First-principles data

Task: estimate the r2SCAN meta-GGA result for tetragonal Mg2NaPb4Tm (No. 139).
Answer: density 8.51 g/cm³, energy above competing phases 35 meV/atom and states at Fermi level 0.45 per eV per atom

Q: What does r2SCAN+rVV10 give for orthorhombic Cl3CsPd (No. 72)?
A: The density is 3.86 g/cm³, the energy above competing phases is 38 meV/atom and the cohesive energy is 3.22 eV/atom.

Task: estimate the r2SCAN+rVV10 result for orthorhombic I6LiRhRu (No. 43).
Answer: density 5.98 g/cm³, energy above competing phases 73 meV/atom and cohesive energy 2.97 eV/atom

Q: What does r2SCAN meta-GGA give for rhombohedral Li2MnO6Os (No. 146)?
A: The density is 6.38 g/cm³, the cohesive energy is 4.88 eV/atom and the states at Fermi level is 0.146 per eV per atom.

Task: estimate the r2SCAN+U result for CoVO3 (P-1).
Answer: density 5.20 g/cm³

Task: estimate the r2SCAN meta-GGA result for tetragonal GeLiO4Sc (No. 91).
Answer: density 4.14 g/cm³, energy above competing phases 61 meV/atom and cohesive energy 5.61 eV/atom

Task: estimate the r2SCAN meta-GGA result for KTaSe3 (P21).
Answer: density 5.33 g/cm³, energy above competing phases -19 meV/atom, cohesive energy 4.39 eV/atom and states at Fermi level 0.00 per eV per atom

Task: estimate the r2SCAN meta-GGA result for YHfFe4 (F-43m).
Answer: density 8.77 g/cm³, energy above competing phases 55 meV/atom, cohesive energy 4.94 eV/atom and states at Fermi level 0.31 per eV per atom

Task: estimate the GGA-PBE result for hexagonal GdTlZr (No. 194).
Answer: density 9.57 g/cm³, energy above competing phases 155 meV/atom, cohesive energy 4.07 eV/atom and states at Fermi level 0.70 per eV per atom

Task: estimate the r2SCAN meta-GGA result for GeTa2Te4 (Cmce).
Answer: density 7.93 g/cm³, energy above competing phases -61 meV/atom and cohesive energy 4.55 eV/atom

Task: estimate the r2SCAN meta-GGA result for tetragonal Cd6Cs2O7 (No. 136).
Answer: density 6.92 g/cm³, energy above competing phases 33 meV/atom and cohesive energy 3.07 eV/atom

Task: estimate the r2SCAN meta-GGA result for tetragonal AuCs5Se2 (No. 129).
Answer: density 4.45 g/cm³, energy above competing phases 10 meV/atom and cohesive energy 2.53 eV/atom